First-principles data

We ran r²SCAN+rVV10 on a free-standing (0001) film of 6 cation layers cut from wurtzite (P63mc) ZnO (2×2 cell, with 4 × (NH2⁻ added on the positive face and H⁺ added on the negative face) per 36 Å² cell) (remark: not checked against measurements; rough) and found that its E(triplet) − E(singlet) is 2.4 eV.
When the CH3 adsorbate on Mo(110) precovered with acetylacetonate (acac) at an areal density of 2.3 nm⁻² (1.75 nm² cell, acac: acetylacetonate) is calculated with r²SCAN+rVV10//rev-vdW-DF2 (remark: the same calculation in rev-vdW-DF2 missed its lab check on clean surfaces; the layer has a lower arrangement that the search missed; the clean surface's cell may differ in width), the change in adsorbate binding energy from the clean surface (positive = weakened, negative = strengthened) is 0.02 eV.
When an ordered monolayer of the amine C18H39N (R-NH2 → RNH2*, R = octadecyl) on bare Pd(111) surface (packing density 4.36 molecules/nm², 2 per supercell) is calculated with rev-vdW-DF2 (remark: this kind of calculation missed its lab check; r2SCAN+rVV10's magnetism here may be an artefact; such tilts were far too large), the mean polar angle of the tail axes w.r.t. the surface normal is 40 degrees.
When silver in an interstitial position in sphalerite-type cadmium(II) telluride (each chemical potential set to the energy per atom of the pure element) is calculated with HSE06 (remark: a lower state may be missing; not checked against measurements), the defect formation energy E^f for a mid-gap Fermi level is 0.60 eV, the thermodynamically stable charge state at E_F = E_VBM + E_g/2 is 1 e and the defect formation energy ΔH_D,q (q = +1, E_F = E_V) is -0.18 eV.
We ran BEEF-vdW on rescaled rev-vdW-DF2 geometries on Ga in place of one Si atom in the top plane of the Co/Si-terminated CoSi2(110) surface (remark: the same calculation in rev-vdW-DF2 missed its lab check on pure metals) and found that its substitution energy of Ga for Si (Ga referenced to gas-phase GaH3 minus 3/2 H2, Si to solid Si) is -1.33 eV and its segregation energy E_seg with respect to the same type of site at a depth of 3.8 Å (negative if this site is favoured) is -0.60 eV.
We ran r2SCAN on an extra Sn atom in OSG (SiCOH) with a methyl group on every Si (charge state +1, ground-state site in each structural model, averaged over models) (remark: this method missed its lab check; the glass is a bond-switching model) and found that its d_NN of Sn is 2.34 Å.
We ran r²SCAN+rVV10 on a bilayer of SnSSe (S-Sn-Se from the bottom) on SnSSe (Se-Sn-S from the bottom) sliding from AcB CbA to AcB AcB stacking (stacking listed bottom to top, anions in uppercase) (remark: not checked against measurements) and found that its peak interlayer shear stress (out of AcB AcB stacking) is 433 MPa.
We ran r²SCAN ΔSCF on r²SCAN+rVV10 geometries on a Si atom (bonded to 3 C and Cl) of intact adsorbed SiMe3Cl on amorphous HfO2 with 6.7 F per nm² (coverage 0.84 per nm²) (remark: not checked against measurements; one small patch, and a learned potential made the glass; the surface is metastable, as it has a lower form) and found that its ΔE_B(Si 2p3/2) relative to Si bound to one Cl and 3 C in gaseous (CH3)3SiCl is 0.31 eV, its initial-state contribution to the Si 2p3/2 core-level binding-energy shift relative to Si bonded to 3 C and Cl in gaseous SiMe3Cl is 1.27 eV and its relaxation contribution to the Si 2p3/2 BE shift relative to Si bonded to 3 C and Cl in the free SiMe3Cl molecule is -0.96 eV.
We ran rev-vdW-DF2 on AlI3 adsorbed on I-precovered (5.7 nm⁻²) Al-terminated Al3Ta(110) (1.4 nm² surface supercell) (remark: the layer rearranges into a higher form than its reference, and a lower one may exist; an adsorbed state may be short-lived) and found that its nearest-neighbour Al_ads–Ta_surf distance is 2.97 Å, its shortest adsorbate-surface Al-Al bond length is 3.01 Å, its nearest-neighbour I_ads–Al_surf distance is 2.70 Å and its longest Al–I bond in the adsorbed species is 2.76 Å.
We ran LAK with a full core hole on r²SCAN geometries on an O atom (neighbours In at 2.15 Å (which has 6 O), In at 2.18 Å (6 O), In at 2.22 Å (6 O), In at 2.28 Å (5 O)) in amorphous mixed oxide of indium, gallium and zinc in the atomic proportions 2:1:3 (melt-quench model no. 3, without defects, 1 eV smearing, energy calibration from the experimental ZnO peak position) (remark: such values missed their lab check; a learned potential made the glass) and found that its location of the 5th of 5 maxima in the O K-edge absorption cross-section is 544.4 eV.
We ran r2SCAN on Y-doped polar orthorhombic HfO2 (Pca2₁) with Y on 6.25% of cation sites and charge-compensating vacancies on 1.56% of O sites ((111) thin film, in-plane biaxial strain +1%, one Hf30Y2O63 quasirandom supercell, homogeneous ferroelectric switching with the path passing through the tetragonal polymorph) (remark: the same calculation in r2SCAN+rVV10 missed its lab check; the tetragonal structure is distorted; real films switch at far lower fields) and found that its intrinsic coercive field from max. dE/dP along the path, forward switching is 14.3 MV/cm and its E_c (intrinsic, max. path slope, backward) is 15.5 MV/cm.
When TiO2 (anatase, 16 f.u.) with Ti partially replaced by 1 La and 1 P (lowest-energy config. found, stress σ = 0, s.g. P1, ideal anatase axes a ≤ b) is calculated with PBEsol (remark: not checked against measurements; includes local shifts around the defects), the mean Ti polar displacement ⟨u_a⟩ is 0.004 Å, the polar displacement parallel to b averaged over titanium sites is 0.005 Å and the average polar shift of Ti in the c direction is 0.000 Å.
When an O atom (bonded to 3 In and 1 Ga; 3.10 Å from the defect) at an O vacancy with one H 2.5 Å away (charge -1; as H on metal; the missing O was bonded to 4 In; the metals nearest to the vacant site are In at 1.9 Å, In at 2.0 Å, In at 2.5 Å, In at 2.7 Å and Ga at 3.6 Å) in reduced-density amorphous InGaZnO4 (ρ = 5.53 g cm⁻³) is calculated with r2SCAN (remark: not checked against measurements; a learned potential made the glass; metals trap two of the electrons, and in HSE06 such forms are almost never as stable as charge +1; includes a lasting rearrangement of the glass; without the cell's charged background, about 0.2 eV higher per unit of positive charge; with the core hole its sign may differ), the initial-state ΔBE(O 1s) vs. the O mean in the defect-free film is -0.19 eV and the initial-state O 1s core-level shift (CLS) from the same atom's binding energy in the pristine structure is -0.03 eV.
When cyclo[CH2CH2CH2CH2CH2CH]_ads → cyclo[CH2CH2CH2CH2CHCH]_ads + H_ads at the Si/Ti-terminated Ti5Si3(0001) surface is calculated with optB88-vdW//rev-vdW-DF2 (remark: not checked against measurements; the program warned about an electronic state), the Δ_rE for separately adsorbed species is -0.67 eV.
We ran PBEsol on HSE06 geometries on O on P's site next to Zn on Ga's site in zinc-blende GaP (space group F-43m) (charge -1, spin 1/2, about Cs symmetry, nucleus: Ga with 4 P at 2.36 to 2.37 Å, 3.94 Å from the atom with the most spin) (remark: this charge is never the stable one; the isotropic part lacks core polarization) and found that its A_iso(⁶⁹Ga) is 96.1 MHz and its anisotropic part (A∥ − a_iso)/2 of the ⁶⁹Ga hyperfine interaction is 4.22 MHz.
We ran r²SCAN ΔSCF on r²SCAN+rVV10 geometries on a surface Si atom (bonded to 3 Si, and to F of the adsorbate; 5.4 Å below the adsorbate-free surface's top heavy atom) beside reacted F2 (split into 2 × F (on Si)) on Si(111) slab with every first-layer Si singly terminated by Cl (θ = 0.87 nm⁻²) (remark: other products may be lower) and found that its Si 2p3/2 binding energy (referenced to the vacuum level of the adsorbate-free surface, calibrated to one measured line) is 106.24 eV, its Si 2p3/2 chemical shift referenced to the substrate's own Si 2p3/2 line is 1.17 eV, its initial-state contribution to the substrate-referenced silicon 2p3/2 binding-energy shift is 0.83 eV and its ΔBE_final(Si 2p3/2) vs. substrate peak is 0.34 eV.
When transfer of the cyclic C(CH2)CHCHCHCH ligand from adsorbed Pt(cyclo[C(CH2)CHCHCHCH])(CH3)3 to the Pt(111) surface, giving Pt(CH3)3* and cyclo[C(CH2)CHCHCHCH]* is calculated with RPBE//rev-vdW-DF2 (remark: this method puts whole depositions too far uphill; an adsorbate's ring lies on the surface, and has nearly left its metal), the Δ_rE for separately adsorbed species is -1.54 eV.
When (V_O + F) near the interface of amorphous SiO2 with overlying monoclinic HfO2(001) (0.6 Å deep in a-SiO2, measured from interface 1) is calculated with HSE06 (remark: one site in one model; includes a wider rearrangement of the stack; its depth differs with its charge; this method missed its lab check), the defect level (+1/-1) measured from the valence band edge of monoclinic HfO2 is 5.01 eV.
When AlCl3F(ads) → AlCl3(ads) + F(ads) on RuAl(110) with mixed Al/Ru termination is calculated with harmonic transition-state theory on RPBE//rev-vdW-DF2 (remark: DFT didn't follow the whole path), the log10 k_fwd (s⁻¹) at 200 °C is 3.7, the log10 k_fwd (s⁻¹) at 300 °C is 5.4, the log10 k_fwd (s⁻¹) at 400 °C is 6.5 and the log10 of the reverse rate constant in s⁻¹ at 300 °C, per site at unit coverages is 8.1.
When an H atom (neighbours Ga at 1.56 Å (which has 3 O), In at 2.15 Å (5 O); nearest O at 2.69 and 2.75 Å; H at 2.28 Å) at an O vacancy holding two H (charge 0; as two H on metals; the missing O was bonded to 3 Ga; nearest metals Ga at 2.1 Å, Ga at 2.3 Å, Ga at 2.9 Å, Zn at 3.0 Å and Ga at 3.2 Å) in amorphous In-Ga-Zn oxide (In:Ga:Zn = 1:4:1) is calculated with LAK on r²SCAN geometries (remark: such values missed their lab check, which had only other elements; a learned potential made the glass; includes a lasting rearrangement of the glass), the nuclear quadrupole coupling constant C_Q of ²H is 0.090 MHz and the quadrupole asymmetry parameter η is 0.09.
We ran optB88-vdW//rev-vdW-DF2 on Zr(CH3CH(CH2)CH3)Cl3 adsorbed on Al-terminated D023-ZrAl3(110) (remark: the same calculation in rev-vdW-DF2 missed its lab check) and found that its ΔE_f [Zr(s), CH4(g), HCl(g), H2(g) reference] is -4.28 eV.
When an O atom (bonded to H and Si, and to Cu of the surface) of intact adsorbed SiMe3(OH) on clean Cu(111) surface (θ = 1.14 nm⁻²) is calculated with r²SCAN ΔSCF on r²SCAN+rVV10 geometries (remark: not checked against measurements), the core-level O 1s binding-energy shift (relative to O bonded to H and Si in gaseous SiMe3(OH), after adding the adsorbate-free surface's work function) is -0.88 eV, the initial-state part of the O 1s shift (relative to O bonded to H and Si in gaseous SiMe3(OH), after adding the adsorbate-free surface's work function) is 1.93 eV and the final-state (screening) part of the O 1s shift (relative to O bonded to H and Si in gaseous SiMe3(OH), after adding the adsorbate-free surface's work function) is -2.81 eV.
We ran r²SCAN+rVV10 on r²SCAN geometries on indium interstitial in amorphous Al2O3 (defect charge +1, ensemble average over cells) (remark: not checked against measurements; a learned potential made the glass; a lower path may be missing) and found that its E_m for migration 10 Å away from the lowest-energy site is 3.70 eV.
We ran r²SCAN with semicore states on an O atom (bonded to 1 Ga and 2 Zn at 1.84 to 1.97 Å) in amorphous mixed oxide of indium, gallium and zinc in the atomic proportions 1:3:6 (defect-free quenched configuration #6) (remark: such values missed their lab check; a learned potential made the glass) and found that its ¹⁷O quadrupolar coupling constant C_Q is 5.20 MHz.
When the complex formed by a sulfur dopant on a phosphorus site and a magnesium dopant on an indium site in zinc-blende indium monophosphide (space group F-43m) (charge 0, atom: P with 1 Mg at 2.50 Å and 3 In at 2.53 to 2.55 Å, 2.5 Å from the defect) is calculated with r²SCAN ΔSCF (remark: such values missed their lab check, which had only other elements; one k-point can split like atoms by about 0.3 eV), the P 2p core-level shift relative to the perfect crystal is -0.36 eV, the initial-state term of ΔE_B(P 2p) (defective minus perfect crystal) is -0.45 eV and the final-state term of the P 2p CLS (referenced to the defect-free bulk) is 0.09 eV.
When the complex formed by an indium dopant on a gallium site and a fluorine dopant on a nitrogen site in alpha-gallium mononitride (charge +1, spin 1/2, about Cs symmetry, nucleus: Ga with 4 N at 1.93 to 1.95 Å, 3.26 Å from the atom with the most spin, mean of 2 alike) is calculated with DD-PBE0 on HSE06 geometries (remark: this charge is never the stable one; the isotropic part lacks core polarization), the A_iso(⁶⁹Ga) is 33.7 MHz and the anisotropic part (A∥ − a_iso)/2 of the ⁶⁹Ga hyperfine interaction is 2.16 MHz.
We ran r2SCAN on a Ga atom (bonded to 6 O; 3.31 Å from the defect) at interstitial H (charge -1; as H on metal; nearest metals Ga at 1.5 Å, Ga at 2.4 Å, Ga at 2.8 Å, Ga at 3.1 Å and Ga at 3.3 Å) in amorphous mixed oxide of indium, gallium and zinc in the atomic proportions 2:3:1 (remark: not checked against measurements; a learned potential made the glass; usually not the lowest form at this charge; includes a lasting rearrangement of the glass; without the cell's charged background, about 0.2 eV higher per unit of positive charge; with the core hole its sign may differ) and found that its initial-state ΔBE(Ga 1s) vs. the Ga mean in the defect-free film is -0.33 eV and its initial-state Ga 1s core-level shift (CLS) from the same atom's binding energy in the pristine structure is 0.01 eV.
We ran DD-PBE0 on HSE06 geometries on the complex formed by a scandium dopant on an aluminum site and a hafnium dopant on an aluminum site in w-aluminium nitride (charge -1, spin 1, about Cs symmetry, nucleus: Al with 4 N at 1.88 to 1.90 Å, 5.39 Å from the atom with the most spin, mean of 2 alike) (remark: the isotropic part lacks core polarization) and found that its ²⁷Al isotropic hyperfine coupling constant is 4.76 MHz and its b(²⁷Al) = (A_∥ − A_iso)/2 is 0.32 MHz.
When a fluorine dopant on an oxygen site in alpha-aluminum(III) oxide (space group R-3c) (spin state with total moment 0 μB for defect charge +1 and 1 μB for defect charge 0) is calculated with HSE06 (remark: one charge is never the lowest (negative U)), the mass-weighted lattice relaxation ΔQ between the +1 and 0 charge states is 2.57 amu^½ Å and the largest atom displacement on changing charge state, +1/0 is 0.46 Å.
When an extra Ir atom in organosilicate glass (SiCOH) whose bridges are one-quarter CH2 (charge state +3, E_F at midgap, averaged over the lowest-energy site of each cell) is calculated with r²SCAN+rVV10 on r²SCAN geometries (remark: not checked against measurements; the glass is a bond-switching model), the solution energy referenced to bulk Ir is 11.53 eV and the solution energy referenced to the isolated Ir atom is 3.96 eV.
We ran HSE06 on the complex formed by a calcium dopant on a gallium site and an aluminum dopant on a gallium site in monoclinic gallium sesquioxide (charge +1, spin 1, on the Ga site with 6 O at a mean 2.00 Å and the Ga site with 6 O at a mean 2.00 Å, about C1 symmetry, nucleus: O with 2 Ga at 1.90 to 2.07 Å and 1 Ca at 2.31 Å, with the most spin) and found that its ¹⁷O isotropic hyperfine coupling constant is -27.3 MHz, its uniaxial hyperfine constant b of the oxygen-17 nucleus (A∥ = a + 2b) is -63.2 MHz, its C_Q(¹⁷O) is -14.2 MHz, its η is 0.55, its ∫(ρ↑ − ρ↓) dV over the atom's Voronoi cell is 0.855 electrons and its l = 0 projected spin population in the atom's PAW sphere is 0.013 electrons.
When the product adduct Sb(N(CH3)2)2Cl···HN(CH3)2 of the gas-phase protolysis of Sb(N(CH3)2)3 by HCl (calculated as a singlet) is calculated with PW6B95-D3(BJ)//ωB97X-D3(BJ) (remark: not checked against measurements), the relative enthalpy at 298 K (vs. separated reactants) is -117.6 kJ/mol.